Computed values

A Ga atom (neighbours O at 1.88, 1.89, 2.08 and 2.22 Å; H at 1.54 Å; nearest metal Zn at 2.90 Å; 1.54 Å from the defect) at interstitial H (charge -1; as H on metal; nearest metals Ga at 1.5 Å, Zn at 2.3 Å, Ga at 2.5 Å, Ga at 2.9 Å and Zn at 3.0 Å) in amorphous InGaZnO4 was studied in r²SCAN (remark: such values missed their lab check; a learned potential made the glass; the structure isn't a minimum in HSE06; usually not the lowest form at this charge), where its C_Q(⁷¹Ga) equals -36.6 MHz and its quadrupolar asymmetry equals 0.40. Within r²SCAN on r²SCAN+rVV10 geometries, a substrate-free ZrO2 film with a thickness of 8 cation layers, cut parallel to the (101) plane of the polar Pca21 crystal (polar axis ∥ c, 1×2 cell (74 Å²), OH⁻ adsorption on the (+) face and H⁺ adsorption on the (−) face, 1 each per cell) (remark: not checked against measurements) is found to have a bulk energy difference ΔE, parent phase minus monoclinic (P21/c) phase of 50.0 meV per cation. Within r²SCAN ΔSCF on r²SCAN+rVV10 geometries, an Al atom (bonded to 2 C and Cl, and to O of the surface) of intact adsorbed AlMe2Cl on O-terminated TiN(111) (1 ML of O on the sites of the next N layer, with H on one third of the O atoms) (adsorption density 1.08 nm⁻²) (remark: its lab check passed, but had no case like this; an idealized termination; its calibration, in a metal, may not carry over) is found to have an Al 2p3/2 core-electron binding energy (CEBE) from EF on a scale anchored to one measured line of 73.60 eV. The reaction O-H* + HfCp(NMe2)3 → O-Hf(C5H5)(NMe2)2* + HNMe2 (HfCp(NMe2)3 = (cyclopentadienyl)tris(dimethylamido)hafnium) at a full inhibitor layer of pyrrole (bound by pyrrole + OH* → C4H4N* + H2O; 3.3 per nm²) on amorphous HfO2 with 6.7 OH per 100 Å² of surface (in-plane cell area 1.19 nm², pressure of the gas 10 Pa) was studied in transition-state theory on rev-vdW-DF2//r²SCAN+rVV10 (remark: not checked against measurements; a surface atom is drawn up, over an unknown barrier; one patch of a glass that a learned potential made; other bonds change too; with estimated vibrations), where its log10 of the net rate per site in s⁻¹ at 150 °C, ignoring competing reactions equals -15.4, its log10 of the net rate per site in s⁻¹ at 250 °C, ignoring competing reactions equals -13.8 and its log10 of the net rate per site in s⁻¹ at 350 °C, ignoring competing reactions equals -12.8. Within r²SCAN + dilute-defect thermodynamics, interstitial Hf in HfAl (space group Cmcm) (having pushed one Al off its site) (remark: not checked against measurements; may depend on the cell's size) is found to have an E_f,eff (low T, stoichiometric composition) of 4.15 eV. Within GGA-PBEsol, a coherent, periodic (111) multilayer of perovskite-phase SrTiO3 and LaAlO3 (alternating blocks of 3 and 1 cation layers, unstressed cell, SG P1) (remark: not checked against measurements) is found to have a min. optical phonon freq. at Γ (40 atoms/cell, no NAC) of 36 cm⁻¹ and a highest zone-centre optical phonon frequency in the 40-atom cell without LO-TO splitting of 812 cm⁻¹. Within GGA-PBEsol, the band of the antisymmetric Si-Cl stretch of Cl bonded to Si (2 modes per cell) at the reacting site after the step SiCl2(g) + Cl* → SiCl3* (at a surface Si atom) on Cl:Si(001)-2×1 (cell covering 2.4 square nanometres) (remark: the product may have lower forms) is found to have a mean bond distance of the stretching bonds of 2.039 angstrom. Within r²SCAN, wurtzite GaN with In on 8.33% of the cation sites ((0001) film at -3% biaxial strain, one quasi-random Ga44In4N48 cell) (remark: not checked against measurements) is found to have a kt² of 0.5 %.